r²SCAN predicts that HfN2Th (10-11) (#166) has a work function Φ of 3.32 eV.

r2SCAN+rVV10 gives Ba3In3S16Sc8 (0001) (#166) a work function Φ of 3.85 eV.